| Crystal | Symmetry | System | Theory | Result |
|---|---|---|---|---|
| ordered W₀.₂₅Mo₀.₇₅Te₂ | No. 44 | biaxial ε∥ = +2%, (010) plane | rev-vdW-DF2 | lattice parameter a 3.606 angstrom; cell parameter along the b axis 27.83 angstrom; unit-cell edge length c 6.245 angstrom; calculated density 7.909 g/cm3; mean nearest-neighbour (NN) spacing 2.746 angstrom; d_min(Te–first shell) 2.745 angstrom |
| Ba1 Nb1 O6 Pb1 Zr1 | No. 216 | - | PBEsol | lattice parameter a 8.222 angstrom; calculated density 7.464 g/cm3; mean nearest-neighbour (NN) spacing 2.201 angstrom |
| Cd2 Pb1 Sn1 Te8 Zn4 | No. 6 | biaxial ε∥ = -1.2%, (010) plane | r2SCAN | lattice parameter a 8.752 angstrom; cell parameter along the b axis 4.486 angstrom; unit-cell edge length c 13.28 angstrom; calculated density 5.902 g/cm3; mean nearest-neighbour (NN) spacing 2.711 angstrom; d_min(Te–first shell) 2.626 angstrom |
| Sc2InGaO6 | P-3m1 | - | PBEsol | lattice parameter a 3.368 angstrom; unit-cell edge length c 12.40 angstrom; calculated density 5.049 g/cm3; mean nearest-neighbour (NN) spacing 2.062 angstrom; d_min(Ga–first shell) 2.142 angstrom; maximum first-shell bond length around gallium 2.142 angstrom |
| Cu1 Mn1 Ni2 | No. 65 | uniaxial strain ε = +1% along [100] | LDA | lattice parameter a 5.028 angstrom; cell parameter along the b axis 6.857 angstrom; unit-cell edge length c 2.454 angstrom; calculated density 9.257 g/cm3; mean nearest-neighbour (NN) spacing 2.454 angstrom; d_min(Mn–first shell) 2.454 angstrom |
| Al1 As3 Ga2 | No. 156 | - | PBEsol | lattice parameter a 4.010 angstrom; unit-cell edge length c 19.62 angstrom; calculated density 4.756 g/cm3; mean nearest-neighbour (NN) spacing 2.453 angstrom; d_min(Al–first shell) 2.453 angstrom; maximum first-shell bond length around aluminum 2.459 angstrom |
| N5 Sc4 Y1 | No. 71 | biaxial ε∥ = -2%, (100) plane | PBE | lattice parameter a 3.280 angstrom; cell parameter along the b axis 4.524 angstrom; unit-cell edge length c 15.95 angstrom; calculated density 4.754 g/cm3; mean nearest-neighbour (NN) spacing 2.246 angstrom; d_min(Sc–first shell) 2.236 angstrom |
| Ba2 O6 Sn1 Ti1 | No. 123 | under an applied pressure of 3 GPa | PBEsol | lattice parameter a 5.691 angstrom; unit-cell edge length c 4.041 angstrom; calculated density 6.818 g/cm3; mean nearest-neighbour (NN) spacing 2.156 angstrom; mean bond length between the Ba site and its 12 nearest neighbours 2.850 angstrom |